Calculated properties

According to PBE0, Al$_{2}$Ga$_{4}$SbAs$_{5}$ in P3m1 has a calculated minimum direct band gap of 1.234 eV.
At the LDA level, tetragonal BaCaTi$_{2}$O$_{6}$ in P4/mmm ((001) plane strained biaxially by +3%) shows a calculated minimum direct band gap of 1.944 eV.